DFT results

* In8N7As (space group Pm, no. 6), neutral N vacancy defect (Vac_N) (site 2 of 7), 32 atoms/cell: HSE12s DOS within ~0.4 eV of E_F 0.111 states/eV per atom
* intermetallic WCo3Al2 (110) surface (space group P4/mmm, no. 123), 7.7 Å thick layer: HSE06 hybrid DFT DOS within ~0.2 eV of E_F 0.388 states/eV per atom
* TiMn2Ge (space group Fm-3m), Mg substituting for Ti, 1 in 8: GGA-PBEsol substitutional energy 2.4 eV
* intermetallic PtAg3 (space group P-6m2, no. 187), substitutional Ni impurity at the Pt site (Ni_Pt), on 1 of 9 sublattice sites: r2SCAN meta-GGA substitutional energy 0.8 eV
* gamma-indium(II) selenide, substitutional Li impurity at the Se site (Li_Se) (site 1 of 2), on 1 of 14 sublattice sites: r²SCAN+rVV10 (remark: doubtful) cell spin magnetic moment 0.250 μ_B, largest single-site spin moment (m_max) 0.019 μ_B
* Fe2Ge (space group I4/mmm): PBEsol+DMFT long-time d-shell moment in the paramagnet (maximum over sites) 1.722 μ_B, largest instantaneous d-shell magnetic moment 2.284 μ_B, QP mass enhancement 4.301
* UNi4Sn (space group F-43m), neutral Ni vacancy, 24-atom cell, from the pure elements: PET-OMat-S (machine-learned potential) formation energy E_f 1.2 eV
* SnTi4C2Se (space group P-6m2, no. 187): GGA-PBEsol E_f -1.0 eV per atom
* Ba2WInO6 (space group Fm-3m), neutral O vacancy, 30-atom cell, from the pure elements: GGA-PBEsol formation energy E_f 4.3 eV
* intermetallic TiCo2Al2 (space group R3m, no. 160): PET-OMat-S (machine-learned potential) softest optical mode frequency at q = 0 (negative if unstable) 66.00 cm^-1
* Li2MgIrO4 (lithium magnesium iridium oxide) (space group P2/m, no. 10), neutral Mg vacancy defect (Vac_Mg), 32 atoms/cell: HSEsol cell spin magnetic moment 5.998 μ_B, largest single-site spin moment (m_max) 0.881 μ_B
* ordered In0.5Ga0.5Se0.75Te0.25, neutral Se vacancy defect (Vac_Se) (site 3 of 3) in a sheet, 32 atoms/cell: HISS+SOC (remark: doubtful) EA 4.3 eV